First-principles data

We ran r2SCAN+rVV10 on KTlBa2I6 (potassium thallium barium iodide) (R3) and found that its field gradient Vzz (K) is 0.42 ×10²¹ V/m², its field gradient's asymmetry (K) is 0.00, its quadrupole coupling size (K) is 0.609 MHz, its highest NQR line (K) is 0.305 MHz, its field gradient Vzz (Tl) is 2.38 ×10²¹ V/m² and its field gradient's asymmetry (Tl) is 0.00.